Simulation summary

According to DFT (LDA), Zn-site Ag (AgZn) in MgZnO2 (P-4m2) (site fraction 1/8) has a substitution energy of 4.11 eV.